DFT results

Task: estimate the DFT-r2SCAN result for ordered Zr0.5Ti0.5AsSe (C2/c).
Answer: DOS near E_F (about ±0.4 eV) 0.219 states/eV per atom and energy relative to the ordered Imm2 structure 3.535 meV atom⁻¹

Q: What does SCAN give for In5GaN3As3 (P3m1) (at 10 GPa)?
A: The DOS near E_F (about ±0.4 eV) is 0.262 states/eV per atom.

Q: What does optB88-vdW give for Ti6PdSn (P3)?
A: The DOS near E_F (about ±0.4 eV) is 1.202 states/eV per atom.

Q: What does DFT-HSE06 give for ZrTi6Sn4 (R-3m) (+2% biaxial strain in the (0001) plane)?
A: The DOS near E_F (about ±0.4 eV) is 0.686 states/eV per atom.

Task: estimate the DFT-PBEsol result for Ni9AlSn2 (I4/mmm) (I4/mmm order with 67% unlike pairs).
Answer: DOS near E_F (about ±0.4 eV) 0.978 states/eV per atom, spin polarisation in the vicinity of the Fermi level -5.98 %, maximum site-projected spin moment 0.069 Bohr magnetons and energy relative to the ordered P4/mmm structure 9.077 meV atom⁻¹

Q: What does PBEsol+SOC give for UNi2B2C (I4/mmm) (ε = +2.25% along [110], all other strain components zero)?
A: The DOS near E_F (about ±0.4 eV) is 1.063 states/eV per atom, the maximum site-projected spin moment is 0.766 Bohr magnetons and the max. abs. orbital moment on a single atom is 0.740 Bohr magnetons.

Task: estimate the DFT-PBEsol result for Ruddlesden–Popper SRO327 (I4/mmm).
Answer: DOS near E_F (about ±0.4 eV) 0.472 states/eV per atom and spin polarisation in the vicinity of the Fermi level -14.25 %

Q: What does mBEEF give for EuHg (Pm-3m) (starting from the orthorhombic Pnma phase) (remark: doubtful)?
A: The DOS near E_F (about ±0.4 eV) is 1.993 states/eV per atom.